{"formula": "indium aluminum nitride In5AlN6", "sg": "No. 156", "case": "neutral aluminum antisite on the indium site (site 2 of 5), 36-atom cell, from the pure elements", "xc": "SevenNet-l3i5 (machine-learned potential)", "formation energy E_f [eV]": -2.79}
{"formula": "HfSnS2Te2", "sg": "No. 74", "case": "neutral sulfur antisite on the tin site, 24-atom cell, from the pure elements", "xc": "PET-OMAD-S (machine-learned potential)", "formation energy E_f [eV]": 1.94}
{"formula": "copper antimonide Cu8Sb", "sg": "No. 139", "case": "neutral boron in an interstitial position, 27-atom cell, Cu-rich", "xc": "MACE-MPA-0 (machine-learned potential)", "formation energy E_f [eV]": 1.50}
{"formula": "intermetallic YFe4Ni8", "sg": "No. 12", "case": "neutral iron antisite on the nickel site (14-fold site), 26-atom cell, from the pure elements", "xc": "N12", "remark": "doubtful: it includes the strain energy of another functional's geometry", "formation energy E_f [eV]": 0.06}
{"formula": "intermetallic Ti4FeZn", "sg": "No. 123", "case": "neutral vacant titanium site (13-fold site), 24-atom cell, from the pure elements", "xc": "r²SCAN+rVV10", "formation energy E_f [eV]": 3.86}
{"formula": "barium germanide Ba3Ge4", "sg": "No. 65", "case": "neutral germanium self-interstitial, 28-atom cell, Ba-rich", "xc": "AM05", "remark": "doubtful: it includes the strain energy of another functional's geometry", "formation energy E_f [eV]": 1.66}
{"formula": "silver mercury tin telluride Ag2HgSnTe4", "sg": "No. 121", "case": "neutral vacant tellurium site, 32-atom cell, from the pure elements", "xc": "r²SCAN", "formation energy E_f [eV]": 1.06}
{"formula": "BaClBr", "sg": "Pnma", "case": "neutral Br vacancy, 24-atom cell, from the pure elements", "xc": "r²SCAN", "formation energy E_f [eV]": 4.39}
{"formula": "C15 PuRu2", "case": "neutral vacant plutonium site, 24-atom cell, Ru-rich", "xc": "PBEsol", "formation energy E_f [eV]": 3.13}
{"formula": "CaNi2In2", "sg": "I4/mmm", "case": "neutral Ca-on-In antisite, 25-atom cell, from the pure elements", "xc": "WC", "remark": "doubtful: it includes the strain energy of another functional's geometry", "formation energy E_f [eV]": 0.37}
{"formula": "Y6CuBi2", "sg": "P31m", "case": "neutral Bi interstitial, 27-atom cell, from the pure elements", "xc": "r²SCAN", "formation energy E_f [eV]": -0.02}
{"formula": "intermetallic Mg6CoSn2", "sg": "No. 189", "case": "neutral tin self-interstitial, 27-atom cell, from the pure elements", "xc": "PET-OMat-S (machine-learned potential)", "formation energy E_f [eV]": 1.07}